HISS run on (010)-oriented ScHf2Zr3N6 surface (space group #12), t_film = 9.6 Å finished: computed E_gap = 0.00 eV
HSEsol run on MgZnGa (space group P-6m2), (11-20) surface, 13.0 Å film finished: computed E_gap = 0.00 eV